First-principles data

We ran r2SCAN on GaNb3C [Cmcm, #63] and found that its lattice constant a is 3.290 Å, its lattice constant b is 10.73 Å, its lattice constant c is 8.419 Å, its density is 8.059 g/cm³, its mean distance to the nearest neighbour is 2.284 Å and its mean distance from Ga to its 8 nearest neighbours is 2.714 Å.